Computed values

crystal	case	method	Al-O distance (bond to the leaving group) [Å]	magnitude of the imaginary frequency [cm-1]	Al-F distance (forming bond) [Å]	angle between the forming bond and the bond to the leaving group [degrees]
first transition state (TS1) along the pathway by which HF breaks the Al–O bond of Al(OH)F(H<sub>2</sub>O)-OAl(OH)<sub>2</sub>(H<sub>2</sub>O) (a cluster representing Al<sub>2</sub>O<sub>3</sub>) in water	3 further explicit waters, etchant at 1 mol/L, a path on which the metal first binds the new group; at this point: Al-F forms	B3LYP-D4/C-PCM	1.806	76	2.715	81